When Na2MoO2Te2 (C2/c) is calculated with r2SCAN, the shear modulus (VRH average) is 6.07 GPa, the modulus of elasticity (Hill average) is 15.97 GPa, the Poisson's ratio (Hill) is 0.316, the polycrystalline longitudinal sound velocity is 2.472 km/s and the polycrystalline transverse sound velocity is 1.282 km/s.

We ran HSE06 on antimonselite (Sb2Se3) and found that its calculated E_g (direct) is 1.428 eV. In experiments on it, the smallest direct gap is 1.17 eV (orthorhombic, 298 K).

When MgGeN2 (R-3m, No. 166) (+1.5% biaxial strain parallel to (10-10)) is calculated with r2SCAN, the atomic volume is 9.6 Å³ per atom.

When W3MoS4O4 (Pm, No. 6) (-3% uniaxial strain parallel to [100]) is calculated with rVV10, the energy difference ΔE with respect to the unstrained lattice is 13.07 meV/atom and the σ (uniaxial, tension positive) is -9.336 GPa.

We ran SevenNet-0 (machine-learned potential) on TiSiC2 (Pmc21) and found that its lowest zone-center optical phonon frequency (negative if imaginary) is 124.1 cm⁻¹.

When WMo3S6Te2 (P3m1, No. 156) is calculated with rVV10, the heat of formation is -0.68 eV/atom.

We ran PBEsol on Hf2GaSb3 (P-4m2, No. 115) and found that its atomic volume is 21.5 Å³ per atom.

When Hg2Cd3S4Se (R3m, No. 160) (+3% biaxial strain parallel to (0001)) is calculated with PBEsol (remark: without LO-TO splitting), the highest phonon wavenumber at q = 0 (without LO–TO splitting) is 277 cm⁻¹.

We ran PBEsol on Zn3TaVO8 (Cmc21) and found that its heat of formation is -2.05 eV/atom.

We ran PBEsol on In3P2As (Pmm2, No. 25) (remark: doubtful: the gap is so narrow that the bands may be inverted) and found that its electron band mass is 0.02 m_e.

When La2Al3Si (Pmm2, No. 25) is calculated with PBEsol, the shear modulus (VRH average) is 54.41 GPa, the modulus of elasticity (Hill average) is 130.8 GPa, the Drude plasma energy ħω_p averaged over directions is 2.992 eV, the (ρλ)_avg over directions is 24.81 10⁻¹⁶ Ω m², the Poisson's ratio (Hill) is 0.202 and the polycrystalline longitudinal sound velocity is 5.650 km/s.

When NaLi2Nb3O6 (Cm, No. 8) is calculated with PBEsol, the direction-averaged hole mass m_h (harmonic mean) is 0.686 m_e, the shear modulus (VRH average) is 85.76 GPa, the modulus of elasticity (Hill average) is 217.5 GPa, the maximum zone-centre vibrational frequency of the computational cell is 635.8 cm⁻¹, the mixing enthalpy with respect to R3m LiNbO2 and R3m NaNbO2 is 21.93 meV/atom and the Poisson's ratio (Hill) is 0.268.